First-principles data

Crystal & Space group & Case & Theory & Result \\
\hline
HfLa$_{2}$Pt$_{2}$Zr(001) slab & Ibam, orthorhombic & 7.0 Å slab & DFT (r2SCAN) & average nearest-neighbour interatomic distance 2.724 Å; extent of the slab's atomic coordinates along the surface normal 5.258 Å; minimum nearest-neighbour distance 2.572 Å \\
Al$_{2}$C$_{2}$Ti$_{3}$W(11$\bar{2}$0) slab & P3m1, trigonal & 6.0 Å slab & DFT (r2SCAN) & average nearest-neighbour interatomic distance 2.194 Å; extent of the slab's atomic coordinates along the surface normal 4.642 Å; minimum nearest-neighbour distance 1.972 Å \\
V2W5 & - & (001) film, about 14 Å thick ({310} on the underlying cubic axes), with Mo for the outermost W & DFT (PBEsol) & average nearest-neighbour interatomic distance 2.598 Å; thickness between the outermost atoms 12.43 Å; shortest interatomic distance between a substituted site and the remainder of the film 2.467 Å \\
F$_{2}$IKO$_{2}$(100) slab & Pca2$_{1}$, orthorhombic & 12.4 Å slab & hybrid DFT (HSE06) & average nearest-neighbour interatomic distance 2.001 Å; extent of the slab's atomic coordinates along the surface normal 11.66 Å; minimum nearest-neighbour distance 1.764 Å \\
Ca$_{2}$S$_{6}$SnZr(010) slab & P2$_{1}$/c, monoclinic & 7.0 Å slab & DFT (PBEsol) & average nearest-neighbour interatomic distance 2.469 Å; extent of the slab's atomic coordinates along the surface normal 6.159 Å; minimum nearest-neighbour distance 2.359 Å \\
AsYZr(100) slab & I4/mmm, tetragonal & 6.1 Å slab & DFT (r2SCAN) & average nearest-neighbour interatomic distance 2.893 Å; extent of the slab's atomic coordinates along the surface normal 4.486 Å; minimum nearest-neighbour distance 2.821 Å \\
tetragonal F$_{2}$Mg(101) slab & - & 12.8 Å slab & hybrid DFT (HSE06) & average nearest-neighbour interatomic distance 1.961 Å; extent of the slab's atomic coordinates along the surface normal 11.66 Å; minimum nearest-neighbour distance 1.893 Å \\
TiPd & P4/mmm & (110) surface, 21.7 Å film & DFT (r2SCAN) & average nearest-neighbour interatomic distance 2.755 Å; extent of the slab's atomic coordinates along the surface normal 20.01 Å; minimum nearest-neighbour distance 2.694 Å \\
Cd3Hg2S2Te3 & Cm & (010) surface, 4.4 Å film & DFT (r2SCAN) & average nearest-neighbour interatomic distance 2.601 Å; extent of the slab's atomic coordinates along the surface normal 3.312 Å; minimum nearest-neighbour distance 2.467 Å \\
Ag$_{2}$Au$_{6}$Zn$_{3}$(100) slab & C2/m, monoclinic & 9.2 Å slab & DFT (r2SCAN) & average nearest-neighbour interatomic distance 2.677 Å; extent of the slab's atomic coordinates along the surface normal 8.175 Å; minimum nearest-neighbour distance 2.559 Å \\
Al$_{2}$Co$_{2}$Ti(11$\bar{2}$0) slab & R3m, rhombohedral & 6.9 Å slab & DFT (PBEsol) & average nearest-neighbour interatomic distance 2.316 Å; extent of the slab's atomic coordinates along the surface normal 5.986 Å; minimum nearest-neighbour distance 2.212 Å \\
C$_{2}$GaGeMo$_{4}$(11$\bar{2}$0) slab & P$\bar{6}$m2, hexagonal & 6.2 Å slab & DFT (r2SCAN) & average nearest-neighbour interatomic distance 2.188 Å; extent of the slab's atomic coordinates along the surface normal 5.000 Å; minimum nearest-neighbour distance 1.996 Å \\